Calculated properties

- gas-phase reaction GaCl2(OiPr) → GaCl(OiPr) + Cl: ωB97M-V//PBE0-D3(BJ) (remark: not checked against measurements) DH_298 (bond dissociation enthalpy) 409.5 kJ/mol, Δ$_r$G (298 K, 1 bar) 371 kJ/mol, Δ$_r$G (500 K, 1 bar) 344 kJ/mol, Δ$_r$G (700 K, 1 bar) 317 kJ/mol
- the gas-phase reaction HfEt → Hf + Et: ωB97M-V//PBE0-D3(BJ) (remark: not checked against measurements; spin-orbit coupling is treated only roughly) DH_298 (bond dissociation enthalpy) 223.1 kJ/mol, Δ$_r$G (298 K, 1 bar) 188 kJ/mol, Δ$_r$G (500 K, 1 bar) 162 kJ/mol, Δ$_r$G (700 K, 1 bar) 137 kJ/mol